Q: What does RPBE//rev-vdW-DF2 give for the reaction Mo((CH3)3CN)2Cl2(g) + 1/5 H2O(g) → Mo(s) + 2 CH3C(CH3)NH(g) + 3/5 CH3CCH(g) + 1/5 CO(g) + 2 HCl(g) (remark: this method missed its lab check, putting depositions too far uphill)?
A: The electronic energy of reaction is 3.65 eV, the Gibbs reaction energy at 200 °C, all gases at 1 bar each is 0.55 eV, the Gibbs reaction energy at 300 °C, all gases at 1 bar each is -0.02 eV and the Gibbs reaction energy at 400 °C, all gases at 1 bar each is -0.58 eV.

Task: estimate the DFT-HSE06 result for a Ge_{Si}-N_{O} pair in alpha-quartz SiO2 (charge +1, spin 1, about C1 symmetry, nucleus: O with 1 Si at 1.63 Å and 1 Ge at 1.71 Å, 2.7 Å from the atom with the most spin).
Answer: Np↑ − Np↓ in the atom's PAW sphere 0.028 electrons

Task: estimate the HISS result for a carbon dangling bond back-bonded to three silicon atoms near the interface of SiO2 on the polar basal faces of 4H-SiC (model #2) (0.9 Å inside 4H-SiC from interface 2, SiO2/4H-SiC on the (000-1) C face) (remark: one site in one model; one charge is only metastable; the same calculation in HSE06 failed its lab check).
Answer: defect level (+1/0) above EV of 4H-SiC -0.23 eV

Task: estimate the DFT-r2SCAN result for interstitial O at the Σ11 (113)[1-10] symmetric tilt grain boundary in fluorite CoSi2 (areal solute density 1.07 atoms/nm²).
Answer: smallest distance between an oxygen atom and any silicon atom 1.69 angstrom, smallest distance between an oxygen atom and any cobalt atom 1.93 angstrom and GB expansion along the plane normal, referenced to the clean GB 0.09 angstrom